Within HSE06 on r2SCAN geometries, an O atom (bonded to 1 In, 1 Ga and 1 Zn; 3.53 Å from the defect) at an O vacancy (charge 0; the missing O was bonded to 1 In, 1 Ga and 1 Zn; nearest metals In at 1.4 Å, Ga at 1.4 Å, Zn at 2.6 Å, Zn at 3.4 Å and Zn at 3.5 Å) in amorphous InGaZnO4 of low density (5.24 g/cm³) (remark: such values missed their lab check; a learned potential made the glass) is found to have an oxygen-17 quadrupolar coupling C_Q of 5.14 MHz.

the Al3Sc(111) slab with one In atom substituted at the Al site 2.5 Å below its Al/Sc-terminated surface was studied in rev-vdW-DF2, where its In height above the topmost atoms of the clean surface equals -2.45 Å, its off-centre displacement of the indium atom equals 0.06 Å, its distance from the indium atom to its nearest scandium neighbor equals 2.89 Å, its distance from the indium atom to its nearest aluminum neighbor equals 2.90 Å, its AIM atomic charge q_In equals -0.90 e and its maximum relaxation distance of any host atom equals 0.14 Å.

Within r2SCAN+rVV10, a free-standing Hf0.5Zr0.5O2 slab (parent phase: polar orthorhombic Pca21, orientation: (100), cation layers: 6) ([001] polar axis, Hf and Zr on alternating atomic planes, HF adsorbed on both surfaces at 2 per 26 Å² each) (remark: not checked against measurements) is found to have an average nearest-neighbour bond length in cation plane 1 starting from the polarisation's positive face of 2.115 Å, an average nearest-neighbour bond length in cation plane 2 starting from the polarisation's positive face of 2.140 Å, an average nearest-neighbour bond length in cation plane 3 starting from the polarisation's positive face of 2.140 Å, an average nearest-neighbour bond length in cation plane 4 starting from the polarisation's positive face of 2.140 Å, an average nearest-neighbour bond length in cation plane 5 starting from the polarisation's positive face of 2.140 Å and an average nearest-neighbour bond length in cation plane 6 starting from the polarisation's positive face of 2.113 Å.

Within ωB97X-D3(BJ), gaseous MoCl3Br2⁻ (triplet, anion of: dibromotrichloromolybdenum) is found to have a Hirshfeld charge on Mo of 0.48 e, a Hirshfeld charge on each Cl atom of -0.23 e, a Hirshfeld charge on each Br atom of -0.39 e, an integrated spin density on the Mo atom (Hirshfeld partitioning) of 1.64, an integrated spin density on each Cl atom (Hirshfeld partitioning) of 0.05 and an integrated spin density on each Br atom (Hirshfeld partitioning) of 0.10.

the reaction RuF5(gas) + 5/6 (CH3)2NNH2(gas) ⟶ Ru(solid) + 5/3 HCN(gas) + 5 HF(gas) was studied in ωB97M(2) with measured sublimation enthalpies (remark: the same calculation in ωB97M-V missed its lab check), where its ΔH(298 K) of reaction equals -3.87 eV.

Within scalar-relativistic LDA, a free pair of neutral boron and gold atoms (lowest electronic state obtained, classical binary collision, repulsive part of the potential only, energy in the centre-of-mass frame) (remark: not checked against measurements) is found to have a momentum-transfer cross section at 100 eV of 2.57 Å², a momentum-transfer cross section at 300 eV of 1.55 Å², a momentum-transfer cross section at 1000 eV of 0.754 Å² and a momentum-transfer cross section at 3000 eV of 0.343 Å².

Within PBE0-D3(BJ), the gas-phase reaction SiH3OCH(CH3)2 → CH3CHCH2 + SiH3OH (remark: the same calculation in ωB97M-V missed its lab check on main-group barriers) is found to have an activation enthalpy at 298 K (one step) of 241.5 kJ mol⁻¹ and an Eyring activation entropy at 298 K and 1 bar (single step) of 5 J/(mol K).

An O atom (bonded to 2 In, 1 Ga and 1 Zn; to 1 In, 1 Ga and 1 Zn without the defect; 3.67 Å from the defect) at an O vacancy (charge +2; the missing O was bonded to 1 In, 2 Ga and 1 Zn; nearest metals Ga at 1.9 Å, Ga at 2.2 Å, Zn at 2.3 Å, In at 2.7 Å and Ga at 3.0 Å) in amorphous indium gallium zinc oxide with an atomic ratio of In:Ga:Zn = 2:3:1 was studied in r²SCAN (remark: not checked against measurements; a learned potential made the glass; without the cell's charged background, about 0.2 eV higher per unit of positive charge; with the core hole its sign may differ), where its initial-state O 1s core-level binding energy shift relative to the O average in the defect-free film equals -0.02 eV and its defect-induced initial-state shift in the O 1s binding energy of the same atom equals -0.01 eV.

the reaction Al(Cp)* → Al* + (Cp)* on Al/Co-terminated CoAl(110) was studied in rev-vdW-DF2, where its d(Al–C) at the transition state for the bond being cleaved equals 2.56 Å, its imaginary frequency of the transition state (magnitude, rigid slab) equals 71 cm-1, its net adsorbate charge at the transition state from Bader analysis equals 0.43 e and its E_ZPE(TS) − E_ZPE(IS) equals -0.09 eV.

Within r2SCAN on HSE06 geometries, rhodium at a substitutional site (Rh_{Si}) in Si-I (charge 0, spin 1/2, about C3v symmetry, nucleus: Si with 4 Si at 2.35 to 2.36 Å, 3.79 Å from the atom with the most spin, mean of 3 alike) (remark: sensitive to the k-mesh; the isotropic part lacks core polarization) is found to have a ²⁹Si isotropic hf coupling (Axx + Ayy + Azz)/3 of -26.2 MHz and an axial spin-dipolar term b of the ²⁹Si A-tensor (A∥ = a_iso + 2b) of -3.62 MHz.

Boron in an interstitial position (B_{i}) in diamond (C) (q = +1, n_def = 1 × 10²⁰ cm⁻³, no scattering by free carriers) was studied in HSE06 (partly with r2SCAN force constants) + T-matrix and Boltzmann transport (remark: the same calculation in r2SCAN missed its lab check on dopants that give free carriers; from a small supercell, whose images affect the defect strongly), where its lattice thermal conductivity at 300 K with defect scattering from force-constant changes only (defect mass neglected) equals 617 W/m-K.

Within r2SCAN+rVV10, the reaction butanal → butanal* (bound by its C and its O) on amorphous WO3 with 4.1 OH per nm² (a model of tungsten's native oxide) (1.46 nm² cell) (remark: not checked against measurements; one patch of a glass that a learned potential made) is found to have a reaction energy before product desorption, relative to the separated reactants of -0.66 eV.

Within r2SCAN on r2SCAN+rVV10 geometries, an O atom (in C5H7O2; bonded to C, and to 2 Zr of the surface) of reacted acetylacetone (enol) (split into C5H7O2 (on Zr) and H (on O)) on hydroxylated monoclinic ZrO2(-111), with 4.5 bridging OH per nm² (coverage 0.75 per nm²) (remark: other products may be lower) is found to have a Bader effective charge of oxygen in the ground state of -1.27 e, a q_Bader(O) with the core hole (hole charge included) of -0.77 e and a number of electrons gained by the adsorbate on core-hole formation from Bader analysis, which overestimates the charge transfer of 0.19.

a Si vacancy with added 2 H near the interface of SiO2 on Si(001) (model 3) (z = 3.4 Å into Si, with z = 0 at interface 1) was studied in HSE (remark: one site in one model; this method missed its lab check), where its defect level (0/-1) above EV of silicon equals 0.98 eV.

monoclinic (P21/c) Hf0.5Zr0.5O2 with Ta on 6.25% of cation sites and N on 3.12% of anion sites (fully relaxed, single Hf15Zr15Ta2O62N2 SQS) was studied in r2SCAN+rVV10, where its monoclinic cell angle equals 99.3 deg and its V per cation equals 34.55 Å³.

Within DD-r2SCAN, the complex formed by a germanium-site vacancy and a boron atom occupying a silicon lattice site (V_{Ge}–B_{Si}) in zinc-blende SiGe (chemically ordered alloy, total spin moment of 1 μ_B in the 0 charge state and 0 μ_B in the -1 charge state) (remark: the same atoms are lower as another defect; the spin is unsure; a lower electronic state was found; such values missed their lab check) is found to have a free-to-bound emission linewidth at 0 K (electron capture in charge state 0) of 0.06 eV and an emission FWHM at 0 K for hole capture in charge state -1 of 0.05 eV.

dissociation of adsorbed HCN into adsorbed CN and an adsorbed H atom on Si-terminated IrSi(011) (axes b < a < c) was studied in optB88-vdW//rev-vdW-DF2 (remark: the same calculation in rev-vdW-DF2 missed its lab check), where its activation barrier relative to the adsorbed reactant equals 1.05 eV and its ETS relative to the gas-phase reactant equals -0.10 eV.

a free-standing (110) film of 8 cation layers cut from polar orthorhombic (Pca21) HfO2 (polar axis c, with 1 H2O taken up on each face per 36 Å² cell) was studied in PBEsol on r2SCAN+rVV10 geometries (remark: not checked against measurements), where its relative energy ΔE taking the bulk m-phase (P21/c) and isolated H2O at 0 K as zero equals 274.9 meV per cation and its E_rel of the parent crystal (reference: bulk monoclinic P21/c) equals 60.0 meV per cation.

the gas-phase reaction SiHMe(OEt)2 + H2O → SiH(OH)(OEt)2 + CH4 was studied in PBE0-D3(BJ), where its absolute wavenumber of the transition state's imaginary normal mode equals 1234 cm-1, its r‡(O···H), breaking equals 1.260 Å, its r‡(Si···C), breaking equals 2.168 Å, its C···H separation in the TS structure for the nascent bond equals 1.342 Å and its Si···O separation in the TS structure for the nascent bond equals 1.864 Å.

Within PBEsol ΔSCF on r2SCAN+rVV10 geometries, an O atom (in C4H9Cl2HfO; bonded to C and Hf; accepting an H bond from O) of the adsorbed product of the step O-HfCl3* + tBuOH → O-HfCl2(OtBu)* + HCl (earlier: HfCl4 binds at O-H and loses Cl as HCl) on α-cristobalite SiO2(101) with 4.9 single silanols per nm² (coverage 0.61 per nm²) (remark: not checked against measurements; the product may have lower forms) is found to have a core-level O 1s binding-energy shift (relative to O bonded to H and C in gaseous tBuOH) of -1.31 eV.

A Ga atom (bonded to 5 O at 1.85 to 2.09 Å) (the higher in coupling of 2 such) in amorphous indium gallium zinc oxide with an atomic ratio of In:Ga:Zn = 1:2:1 (pristine, quenched model 2) was studied in r²SCAN (remark: such values missed their lab check; a learned potential made the glass), where its C_Q(⁷¹Ga) equals 12.7 MHz and its asymmetry parameter η of the electric field gradient tensor equals 0.47.

Within harmonic transition-state theory on RPBE//rev-vdW-DF2, the dissociation step *Co(C2H5)Cl → *CoCl + *C2H5 on the (0001) facet of Co is found to have a log₁₀ of the forward rate constant kf (s⁻¹) at 200 °C of 7.0, a log₁₀ of the forward rate constant kf (s⁻¹) at 300 °C of 8.0, a log₁₀ of the forward rate constant kf (s⁻¹) at 400 °C of 8.7 and a common logarithm of the rate constant of the back reaction in s⁻¹ per site, at 300 °C and unit coverages of 8.6.

Within PBEsol ΔSCF on r2SCAN geometries, an O atom (bonded to 3 Hf at 2.04 to 2.13 Å; 2.6 Å from the defect's centre; 4.3 Å into the monoclinic HfO2(010) from the electrode's outer plane) at F on O's site (2.1 Å into the monoclinic HfO2(010) from the electrode's outer plane) in a stack of monoclinic HfO2(010) slab contacted on both sides by TiN(001) (remark: atoms' shifts narrowly missed their lab check; one small model of the interface; the stack has a lower, rebuilt form; includes a wider rearrangement of the stack; atoms move off their sites; the shift's zero is unsure by a few tenths of an eV) is found to have a ΔEB(O 1s) with respect to the mean EB 3 to 5.5 Å from the metal in monoclinic HfO2(010) without the defect of 0.18 eV, an initial-state component of the O 1s CLS vs. the mean line in pristine m-HfO2(010) at 3–5.5 Å from the metal of 0.12 eV and a final-state term of ΔEB(O 1s) relative to the mean EB at 3–5.5 Å from the metal in defect-free monoclinic HfO2(010) of 0.06 eV.

Within r²SCAN, an In atom (bonded to 5 O and 1 H; to 5 O without the defect; 2.13 Å from the defect) at interstitial H (charge -1; as H on metal; nearest metals In at 1.8 Å, In at 2.1 Å, Ga at 2.9 Å, In at 3.6 Å and In at 3.7 Å) in amorphous indium gallium zinc oxide with an atomic ratio of In:Ga:Zn = 10:1:1 (remark: such values missed their lab check, which had only other elements; a learned potential made the glass; usually not the lowest form at this charge) is found to have an indium-115 quadrupolar coupling C_Q of -221 MHz and an asymmetry parameter η of the electric field gradient tensor of 0.39.

Within LAK on r2SCAN geometries, an O atom (bonded to 3 Ga; to 4 Ga without the defect; 3.63 Å from the defect) at interstitial H (charge +1; as a hydroxyl; nearest metals Ga at 2.4 Å, Ga at 2.5 Å, Ga at 3.0 Å, Ga at 3.3 Å and Ga at 3.4 Å) in amorphous Ga2O3 (remark: such values missed their lab check; a learned potential made the glass) is found to have an oxygen-17 quadrupolar coupling C_Q of 2.92 MHz.

AlCl3 adsorbed on bare WC(0001), ending in W (coverage 1.14 per nm², intact) was studied in vdW-DF2 (remark: at best metastable, as a reacted form is lower in r2SCAN+rVV10), where its shortest Al-W bond length between adsorbate and surface equals 2.86 Å.

Re on Ga's site in wurtzite GaN [P63mc] (net spin 2 μB at charge +2 and 1 μB at charge +1) was studied in HISS (remark: this method missed its lab check), where its (1+/2+) level relative to the valence band maximum equals 2.29 eV and its (1+/2+) level's depth below the conduction band minimum equals 1.77 eV.

a homoepitaxial Mo adatom on Mo(110) under 1.5% biaxial tensile strain was studied in transition-state theory on r2SCAN+rVV10 (remark: not checked against measurements), where its rate constant k_hop(25 °C) per path, easiest direction equals 180 s⁻¹, its rate constant k_hop(100 °C) per path, easiest direction equals 19000 s⁻¹, its rate constant k_hop(250 °C) per path, easiest direction equals 3.7e+06 s⁻¹ and its rate constant k_hop(400 °C) per path, easiest direction equals 6.8e+07 s⁻¹.

the gas-phase reaction InH2(OH) → InH + H2O was studied in transition-state theory on ωB97M-V//PBE0-D3(BJ) (remark: not checked against measurements), where its log10 of the HPL rate constant k∞ in s⁻¹ at 200 °C equals -8.0, its log10 of the HPL rate constant k∞ in s⁻¹ at 300 °C equals -4.2 and its log10 of the HPL rate constant k∞ in s⁻¹ at 400 °C equals -1.6.

A C atom (bonded to 3 F and C) of intact adsorbed CF3COOH on bare Cu(111) (coverage 1.14 per nm²) was studied in r2SCAN+rVV10, where its shortest C–F bond equals 1.33 Å, its longest C–F bond equals 1.34 Å, its bond distance R(C–C) equals 1.54 Å and its vertical distance above the highest heavy atom of the adsorbate-free surface equals 4.6 Å.

Within rev-vdW-DF2, SOCl2 adsorbed on TiN(111), with a full layer of NH in the places of the next N (coverage 1.08 per nm², reacted: split into SOCl (on Ti) and Cl (on Ti), 1 S-Cl bond opened) (remark: not checked against measurements; an idealized termination; other products may be lower) is found to have a reactive adsorption energy from the gas (negative if exothermic) of -1.43 eV.

the reaction Co(CH3C(O)CHC(CH2)O)(acac)2* → Co(acac)2* + CH3C(O)CHC(CH2)O* on Si-terminated CoSi2(111) (acac: acetylacetonate) was studied in harmonic transition-state theory on r2SCAN+rVV10//rev-vdW-DF2 (remark: the same calculation in rev-vdW-DF2 missed its lab check on barriers; no saddle, as the path falls straight to the products), where its common logarithm of the rate constant of the back reaction in s⁻¹ per site, at 300 °C and unit coverages equals 7.2.